First-principles data

Formula & Symmetry & Theory & Bulk modulus B0 [GPa] \\
\hline
Dy1 In1 Zn1 & P6₃/mmc & r2SCAN & 72 \\